First-principles data

tungstenite (WS2) (P6_3/mmc), W-site Ta by HSE06 -> total magnetic moment in charge state -1 0 μB